At the DD-PBE0 on HSE06 geometries level, In replacing Hf adjacent to Si replacing Hf in monoclinic HfO₂ (P2₁/c) (charge 0, spin 1/2, about C1 symmetry, nucleus: Hf with 7 O at 2.05 to 2.23 Å, 3.1 Å from the atom with the most spin) (remark: a lower, rearranged state exists) shows a Voronoi atomic spin population ρ of -0.004 electrons.
According to HSE06, C on Si's site next to Ti on Si's site in 4H-SiC (P63mc) (4H polytype, charge -1, spin 1/2, on the quasi-cubic site of Si and the quasi-cubic site of Si, about C1 symmetry, nucleus: Si with 4 C at 1.83 to 1.90 Å, 3.15 Å from the atom with the most spin) has a Voronoi atomic spin population ρ of 0.009 electrons, a PAW-sphere s spin population of the atom of 0.003 electrons and a p-orbital spin population in the atom's PAW sphere of 0.003 electrons.